Simulation summary

Within r2SCAN meta-GGA, Nb2PbO6 (space group #15) is found to have a formation energy of -2.62 eV per atom.